Simulation summary

With rev-vdW-DF2, we obtain for the reaction CCHCHCHCHC* → 2 CHCHC* on Ir(111) a C-C distance in the transition state (breaking bond) of 2.11 Å, a magnitude of the transition state's imaginary frequency (rigid slab) of 479 cm-1, a net Bader charge on the adsorbate in the transition state of -0.83 e and a zero-point correction to the forward barrier of -0.09 eV. Calculations on wurtzite AlN alloyed with Sc at 33.3% of the cation sites ((0001) film, biaxial strain ε = -2%, one quasi-random cation arrangement in an Al32Sc16N48 cell) with r2SCAN+rVV10 yield a density of 3.448 g/cm³, an effective polar phonon frequency (perpendicular to c) of 631 cm-1 and an effective polar phonon frequency (along c) of 537 cm-1. Calculations on Si on N's site in wurtzite AlN (space group P63mc) (charge 0, spin 1/2, about C1 symmetry, nucleus: Si with 4 Al at 2.22 to 2.27 Å, part of the defect and with the most spin) with DD-PBE0 on HSE06 geometries (remark: the isotropic part lacks core polarization) yield an isotropic ²⁹Si hyperfine coupling a of 3.21 MHz and an axial ²⁹Si hyperfine coupling b (A∥ = a + 2b) of -71.8 MHz. Calculations on the reaction Ni(CH2CHCH2)(Cp)* → Ni(Cp)* + CH2CHCH2* on Al/Ni-terminated NiAl(110) with optB88-vdW//rev-vdW-DF2 (remark: the same calculation in rev-vdW-DF2 missed its lab check; DFT didn't follow the whole path) yield an activation barrier from the adsorbed reactant of 1.30 eV and an energy of the transition state relative to the gas-phase reactant of 0.61 eV. With r2SCAN, we obtain for an O atom (bonded to 2 In and 1 Zn; 2.73 Å from the defect) at interstitial H (charge -1; as H on metal; nearest metals In at 1.8 Å, In at 2.8 Å, Zn at 3.1 Å, Ga at 3.1 Å and Zn at 3.3 Å) in a-InGaZnO4 model prepared by cooling at 270 K/ps (remark: such values missed their lab check; a learned potential made the glass; usually not the lowest form at this charge) a quadrupole coupling C_Q of ¹⁷O of 4.23 MHz and a field-gradient asymmetry η of 0.45. With DD-RSH-CAM, we obtain for B on Ce's site in ceria (CeO2) (space group Fm-3m) (remark: this method missed its lab check) a highest stable charge of 3 e and a lowest stable charge of -1 e. Calculations on a substitutional Mo impurity at the As site in monoclinic As2Se3 (space group P21/c) (4e Wyckoff site, 3 Se neighbours, mean distance 2.43 Å) with HSE06 (remark: a lower state may be missing) yield a zero phonon line (electron capture at charge +1) of 1.53 eV, a relaxation energy (electron capture at charge +1) of 0.39 eV, a mean phonon energy (electron capture at charge +1) of 22 meV, a lower bound on the Huang Rhys factor (electron capture at charge +1) of 17.7, a classical barrier to nonradiative capture (electron capture at charge +1) of 0.82 eV and an emission peak if radiative (electron capture at charge +1) of 1.13 eV. With DD-r2SCAN, we obtain for a substitutional Pt impurity at the Si site in zinc-blende SiGe (atomically ordered alloy, net magnetization 1 μB/cell (q = -1), 0 μB/cell (q = -2)) (remark: the same atoms are lower as another defect; the spin is unsure; from an extrapolated curve; such barriers missed their lab check, and real ones can be far lower) a classical capture barrier from the configuration-coordinate curves (hole capture at charge -2) of 1.42 eV. With r2SCAN+rVV10, we obtain for SiCl4 adsorbed on W(110), with half a layer of O in threefold hollows (2×1) (coverage 0.88 per nm², intact) (remark: at best metastable, as a reacted form is lower in r2SCAN+rVV10) a deformation energy of the surface of 0.00 eV, a deformation energy of the adsorbate of 0.00 eV, an interaction energy of the deformed adsorbate and surface of -0.52 eV, a nonlocal dispersion term of the adsorption energy of -0.41 eV, a zero-point energy change on adsorption of 0.01 eV and a highest harmonic wavenumber of the adsorbate of 618 cm-1. With r2SCAN, we obtain for an ordered alloy with In on 1 of 16 Si sites in Si (space group Fd-3m) (neutral Si15In cell of symmetry F-43m, in shear on (111) along [11-2], other stresses relaxed) a true shear stress (at 42% shear strain) of 7.15 GPa. With r2SCAN+rVV10, we obtain for the band of the antisymmetric B-Cl stretch of Cl bonded to B and Ru (mixed with the Ru-B stretch of B bonded to two Cl and three Ru; one mode per cell) at the reacting site after the step BCl3 → BCl2* + Cl* on bare Ru(0001) (1.0 nm² cell) (remark: not checked against measurements; the product may have lower forms) an infrared intensity (per cell, field normal to the surface) of 10 km/mol. With B3LYP-D4/C-PCM with no outer waters, we obtain for aqueous [Co(C3H4N2)(H2O)5]²⁺ (octahedral, quartet, ligand bound by 1 ring N, protonated at ring N; ligand, in any protonation state: imidazole) a highest harmonic wavenumber of 3830 cm-1. With r2SCAN molecular dynamics, we obtain for the oxygen recoil atom in HfO2 (monoclinic baddeleyite structure, axes a < b < c, β = 99°, bonded to 4 Hf, 192-atom cell at 0 K, kicked along [1 0.07 0.37], 61° from pointing at a bonded neighbour, on a line that passes 0.9 Å from the O atom 2.8 Å ahead) a farthest excursion of the struck atom (after a recoil of 11.9 eV) of 1.71 Å, a farthest excursion of the struck atom (after a recoil of 14.3 eV) of 1.93 Å, a farthest excursion of the struck atom (after a recoil of 17.2 eV) of 2.23 Å, a farthest excursion of the struck atom (after a recoil of 20.6 eV) of 2.51 Å, a farthest excursion of the struck atom (after a recoil of 24.8 eV) of 2.72 Å and a farthest excursion of the struck atom (after a recoil of 27.1 eV) of 3.72 Å. With ωB97X-D3(BJ), we obtain for gaseous BBr3(PMe3) (name: tribromo(trimethylphosphine)boron) a zero-point energy of 3.335 eV. With r2SCAN, we obtain for the interstitial H-H pair in Cu (space group Fm-3m) (108-atom host supercell, solutes separated by 2.58 Å, 2 host atoms adjacent to both, 6 copper atoms around each hydrogen) a change in the relaxation volume on pairing of 0.0 Å³, a largest displacement of a host atom of 0.07 Å, a Bader charge of H of -0.28 e and a shortest H-Cu distance of 1.81 Å. Calculations on NbOCl2⁻ formation by electron attachment to gas-phase NbOCl3 with loss of a neutral chlorine atom with B2GP-PLYP-D3(BJ)//ωB97X-D3(BJ) (remark: not checked against measurements; a ground state's spin is unsure) yield a thermochemical threshold energy at 0 K of 2.55 eV. With PBEsol, we obtain for a superlattice of alternating rutile TiO2 and HfO2 layers in the (001) orientation (3 and 1 cation planes in turn, stress-free, space group Imma, the ideal rutile cell's axes a ≤ b, single domain at 0 K and fixed strain) (remark: the same calculation in r2SCAN+rVV10 missed its lab check; undoped rutile TiO2 comes out much too soft) a permittivity between fields of ±1 MV/cm (normal to the layers) of 212, a polarization induced by 1 MV/cm (normal to the layers) of 18.69 μC/cm² and an energy density stored at 1 MV/cm (normal to the layers) of 7.81 J/cm³. With r2SCAN+rVV10, we obtain for a free-standing (001) film of 6 cation layers cut from polar orthorhombic (Pca21) Hf0.5Zr0.5O2 (polar axis c, Hf and Zr in alternate planes, at -1.5% biaxial strain, with 1 × (OH⁻ added on the positive face and H⁺ added on the negative face) per 26 Å² cell) (remark: not checked against measurements; sensitive to the arrangement of H; the k-mesh can miss a band edge) an ionisation energy (polarization's positive face) of 6.26 eV, an ionisation energy (polarization's negative face) of 6.70 eV, an electron affinity (polarization's positive face) of 2.75 eV, an electron affinity (polarization's negative face) of 3.19 eV and a calculated band gap (counting any surface states) of 3.51 eV. Calculations on ScCl3 adsorbed on (111)-oriented Al3Sc with Al/Sc termination after predeposition of 10.3 Sc atoms/nm² (lateral cell area: 1.16 nm²) with optB88-vdW//rev-vdW-DF2 (remark: the same calculation in rev-vdW-DF2 missed its lab check on clean surfaces; it may split as it lands) yield an adsorption energy (negative if bound) of -4.41 eV and a change in adsorption energy from the clean surface (positive if weaker) of -1.35 eV. Calculations on a substitutional Zn impurity at the Si site in sinoite (Si2N2O) (charge 0, spin 1, about C1 symmetry, nucleus: Si with 1 O at 1.62 Å and 3 N at 1.71 to 1.74 Å, 1.74 Å from the atom with the most spin, mean of 2 alike) with PBEsol on HSE06 geometries yield a net spin on the atom (in its Voronoi cell) of 0.003 electrons. Calculations on an O atom (bonded to 1 In and 2 Zn at 1.93 to 2.09 Å) in amorphous In-Ga-Zn-O (In:Ga:Zn = 5:1:6) (quenched sample no. 3, free of defects) with r2SCAN with semicore states (remark: such values missed their lab check; a learned potential made the glass) yield a quadrupole coupling C_Q of ¹⁷O of -5.08 MHz. With LC-ωPBE-D3(BJ)/SMD//B3LYP-D4 with no outer waters, we obtain for the aqueous-phase complexation of [SbF4(H2O)]⁻ with F⁻ yielding [SbF5]²⁻ and H2O (remark: the same calculation in ωB97M-V/SMD missed its lab check; the method's mean absolute error on like measurements is 8.8 log units) a log10 of the binding constant at 25 °C of 7.9. Calculations on an adlayer of atomic Br on Sc/Si-terminated ScSi(010) (axes c < a < b) (1.16 nm² cell) with rev-vdW-DF2 (remark: the program warned about an electronic state) yield a work function (0.9 per nm²) of 3.47 eV, a mean Bader charge per adsorbate (0.9 per nm²) of -0.74 e, a work function (2.6 per nm²) of 4.33 eV, a mean Bader charge per adsorbate (2.6 per nm²) of -0.70 e, a work function (3.4 per nm²) of 4.62 eV and a mean Bader charge per adsorbate (3.4 per nm²) of -0.68 e. With r2SCAN+rVV10, we obtain for the band of the Mo-F stretch of F bonded to Mo (mixed with the bend of OH bonded to two Al; the higher in wavenumber of 2 such; one mode per cell) at the reacting site after the step O-H* + MoF6 → O-MoF5* + HF on hydroxylated α-Al2O3(0001), with 15.3 bridging OH per nm² (1.4 nm² cell) (remark: the product may have lower forms) a mean length of the stretching bonds of 1.868 Å, a Cartesian force constant between the bond's two atoms (along the bond) of 20.8 eV/Å² and a share of the named motion in the band of 66 %.